Q: What does r2SCAN meta-GGA give for YC (yttrium carbide) in #8?
A: The density is 4.47 g/cm³, the cohesive energy is 6.24 eV/atom and the states at Fermi level is 0.295 per eV per atom.

Task: estimate the r2SCAN+rVV10 result for BaTaVO6 in P21.
Answer: density 6.61 g/cm³ and cohesive energy 6.68 eV/atom

Q: What does r2SCAN meta-GGA give for Bi<sub>2</sub>O<sub>2</sub>Se in #139?
A: The density is 9.43 g/cm³, the energy above competing phases is -49 meV/atom and the cohesive energy is 3.60 eV/atom.

Task: estimate the r2SCAN meta-GGA result for HfAlB4 in P6/mmm.
Answer: density 7.48 g/cm³, energy above competing phases 91 meV/atom, cohesive energy 6.26 eV/atom and states at Fermi level 0.21 per eV per atom

Task: estimate the r2SCAN meta-GGA result for NaMgAlAs<sub>2</sub> (sodium magnesium aluminum arsenide) in #10.
Answer: density 3.31 g/cm³, energy above competing phases -14 meV/atom and cohesive energy 3.16 eV/atom

Q: What does r2SCAN meta-GGA give for Ba<sub>2</sub>InTaS<sub>6</sub> (barium indium tantalum sulfide) in #14?
A: The density is 5.17 g/cm³, the energy above competing phases is 82 meV/atom and the cohesive energy is 4.78 eV/atom.

Q: What does r2SCAN+rVV10 give for In<sub>2</sub>Te<sub>3</sub>Se<sub>2</sub> in #12?
A: The density is 5.73 g/cm³, the energy above competing phases is 10 meV/atom and the cohesive energy is 3.02 eV/atom.

Task: estimate the r2SCAN+rVV10 result for MgBe<sub>3</sub>Te<sub>4</sub> (magnesium beryllium telluride) in #215.
Answer: density 4.65 g/cm³, energy above competing phases 70 meV/atom and cohesive energy 3.47 eV/atom

Task: estimate the r2SCAN+rVV10 result for SF<sub>7</sub>B in #195.
Answer: density 2.23 g/cm³, energy above competing phases 19 meV/atom and cohesive energy 4.06 eV/atom

Task: estimate the GGA-PBEsol result for the Mg-Rh-Au-Ga compound Mg<sub>4</sub>RhAu<sub>6</sub>Ga<sub>6</sub> in #229.
Answer: density 10.41 g/cm³, energy above competing phases 25 meV/atom and states at Fermi level 0.19 per eV per atom

Q: What does r2SCAN+rVV10 give for Sr<sub>3</sub>YO<sub>4</sub> (strontium yttrium oxide) in #217?
A: The density is 5.42 g/cm³, the cohesive energy is 5.75 eV/atom and the states at Fermi level is 0.208 per eV per atom.

Q: What does r2SCAN meta-GGA give for Ca<sub>3</sub>GaN (calcium gallium nitride) in #221?
A: The density is 2.96 g/cm³, the energy above competing phases is 49 meV/atom, the cohesive energy is 3.48 eV/atom and the states at Fermi level is 0.61 per eV per atom.

Task: estimate the r2SCAN meta-GGA result for ZrSi2-type TiGe<sub>2</sub>.
Answer: density 6.64 g/cm³, energy above competing phases 38 meV/atom, cohesive energy 4.54 eV/atom and states at Fermi level 0.26 per eV per atom
In the lab, TiGe2 (TiSi2 type, Fddd) shows a density of 6.69 g/cm³ (X-ray).

Task: estimate the r2SCAN meta-GGA result for Al<sub>3</sub>MgSiP<sub>5</sub> in #4.
Answer: density 2.31 g/cm³, energy above competing phases 12 meV/atom and cohesive energy 4.05 eV/atom

Q: What does r2SCAN+U give for Bi2ZnTiO6 in I4mm?
A: The density is 7.82 g/cm³.

Q: What does r2SCAN meta-GGA give for Y<sub>4</sub>GaN<sub>3</sub> (yttrium gallium nitride) in #194?
A: The density is 5.64 g/cm³, the energy above competing phases is 83 meV/atom, the cohesive energy is 5.79 eV/atom and the states at Fermi level is 0.22 per eV per atom.

Q: What does r2SCAN+U give for BiMn2O5 in Pbam?
A: The density is 7.08 g/cm³ and the energy above competing phases is -49 meV/atom.
In experiments on BiMn2O5 (Pbam), the density is 7.133 g/cm³ (pycnometry).

Task: estimate the r2SCAN+U result for Na<sub>2</sub>VO<sub>3</sub> (sodium vanadium oxide) in #36.
Answer: density 2.92 g/cm³

Q: What does r2SCAN meta-GGA give for WBi<sub>3</sub>Sr<sub>3</sub>NaO<sub>12</sub> in #1?
A: The density is 7.07 g/cm³, the energy above competing phases is 45 meV/atom and the cohesive energy is 4.89 eV/atom.

Q: What does r2SCAN meta-GGA give for Fe<sub>2</sub>V<sub>3</sub>SiN in #227 (non-spin-polarized)?
A: The density is 6.86 g/cm³, the cohesive energy is 5.31 eV/atom and the states at Fermi level is 0.90 per eV per atom.

Task: estimate the r2SCAN+rVV10 result for SnMo<sub>4</sub>Tc<sub>2</sub>Se<sub>8</sub> (tin molybdenum technetium selenide) in #2.
Answer: density 7.14 g/cm³ and cohesive energy 4.78 eV/atom

Q: What does r2SCAN meta-GGA give for Sn<sub>6</sub>Ge (tin germanide) in #138?
A: The density is 5.51 g/cm³, the energy above competing phases is 63 meV/atom and the cohesive energy is 3.29 eV/atom.

Task: estimate the r2SCAN meta-GGA result for Ti<sub>3</sub>Sn<sub>11</sub>O<sub>7</sub> (titanium tin oxide) in #4.
Answer: density 5.29 g/cm³, energy above competing phases 68 meV/atom, cohesive energy 4.82 eV/atom and states at Fermi level 0.00 per eV per atom

Q: What does r2SCAN meta-GGA give for Ga<sub>2</sub>ZnON<sub>2</sub> in #156?
A: The density is 5.99 g/cm³, the energy above competing phases is 12 meV/atom and the cohesive energy is 4.24 eV/atom.